Simulation summary

[PET-OMat-S (machine-learned potential)] Ru2Ag in R32, rhombohedral: atomic volume = 15.1 Å3/atom